DFT results

Q: What does r2SCAN give for In2Mg3Sc3 (Pm)?
A: The interband contribution to ε_2 at 0.5 eV is 49, the interband contribution to ε_2 at 0.75 eV is 42, the interband contribution to ε_2 at 1 eV is 31, the interband contribution to ε_2 at 1.25 eV is 27, the interband contribution to ε_2 at 1.5 eV is 24 and the interband contribution to ε_2 at 2 eV is 21.

Task: estimate the r2SCAN result for RuFeV4 (P4/mmm).
Answer: interband contribution to ε_2 at 0.5 eV 62, interband contribution to ε_2 at 0.75 eV 66, interband contribution to ε_2 at 1 eV 53, interband contribution to ε_2 at 1.25 eV 36, interband contribution to ε_2 at 1.5 eV 33 and interband contribution to ε_2 at 2 eV 34